Within HSE06 on r2SCAN geometries, the metal with the most spin at an O vacancy holding one H (charge 0; with one electron trapped on metals) in amorphous Ga-Zn-O with Ga:Zn = 1:1 (remark: not checked against measurements; a learned potential made the glass; the isotropic part lacks core polarization; such forms are almost never the stable ones; most sites may ionize in a larger cell; some sites aren't minima in HSE06) is found to have a mean ⁶⁷Zn Fermi-contact hyperfine coupling across 9 sites where that is Zn of 501 MHz, a lowest isotropic hyperfine coupling of zinc-67 over 9 sites where that is Zn of 347 MHz, a Fermi contact hyperfine constant for ⁶⁷Zn, highest of 9 cases where the site is Zn of 741 MHz and a 1σ of the isotropic ⁶⁷Zn HFC over 9 sites where that metal is Zn of 149 MHz. Within r2SCAN, a Zn atom (neighbours O at 1.85, 1.95 and 2.01 Å; nearest metal In at 2.99 Å; 2.25 Å from the defect) at an O vacancy with one H 3.1 Å away (charge 0; as H on metal; the missing O was bonded to 1 In, 1 Ga and 1 Zn; the metals nearest to the vacant site are In at 1.7 Å, Zn at 2.2 Å, Zn at 3.2 Å, In at 3.4 Å and Ga at 3.4 Å) in reduced-density amorphous InGaZnO4 (ρ = 4.75 g cm⁻³) (remark: not checked against measurements; a learned potential made the glass; the isotropic part lacks core polarization; this form is never the stable one in HSE06) is found to have an isotropic ⁶⁷Zn hyperfine coupling constant of 9.9 MHz, a smallest-magnitude principal component of the zinc-67 hyperfine interaction of 8.0 MHz, a principal ⁶⁷Zn hyperfine coupling constant of intermediate magnitude of 9.1 MHz and a ⁶⁷Zn hyperfine principal value (largest in magnitude) of 12.4 MHz. Within HSE06 on r2SCAN geometries, a Zn atom (neighbours O at 1.95, 1.96 and 2.20 Å; H at 1.56 Å; nearest metal Zn at 2.73 Å; 1.56 Å from the defect) at an O vacancy holding one H (charge 0; as H on metal; the missing O was bonded to 1 Ga and 3 Zn; nearest metals Zn at 1.5 Å, Zn at 1.9 Å, Zn at 2.3 Å, Ga at 2.5 Å and In at 3.6 Å) in amorphous multicomponent oxide with In, Ga and Zn cations in a mole ratio of 1:3:6 (remark: not checked against measurements; a learned potential made the glass; it may ionize in a larger cell; the isotropic part lacks core polarization; this form is never the stable one in HSE06) is found to have an isotropic ⁶⁷Zn hyperfine coupling constant of 72.6 MHz, a smallest-magnitude principal component of the zinc-67 hyperfine interaction of 70.3 MHz, a principal ⁶⁷Zn hyperfine coupling constant of intermediate magnitude of 70.4 MHz and a ⁶⁷Zn hyperfine principal value (largest in magnitude) of 77.0 MHz. A Zn atom (neighbours O at 1.98, 1.99 and 2.04 Å; H at 1.72 Å; nearest metal Zn at 2.95 Å; 1.72 Å from the defect) at an O vacancy holding one H (charge 0; as H on metal; the missing O was bonded to 1 In, 1 Ga and 2 Zn; nearest metals Ga at 1.6 Å, In at 2.0 Å, Zn at 2.6 Å, Zn at 2.7 Å and Zn at 2.7 Å) in amorphous multicomponent oxide with In, Ga and Zn cations in a mole ratio of 5:1:6 was studied in HSE06 on r2SCAN geometries (remark: not checked against measurements; a learned potential made the glass; it may ionize in a larger cell; the isotropic part lacks core polarization; this form is never the stable one in HSE06), where its isotropic ⁶⁷Zn hyperfine coupling constant equals 30.0 MHz, its smallest-magnitude principal component of the zinc-67 hyperfine interaction equals 27.7 MHz, its principal ⁶⁷Zn hyperfine coupling constant of intermediate magnitude equals 28.0 MHz and its ⁶⁷Zn hyperfine principal value (largest in magnitude) equals 34.3 MHz.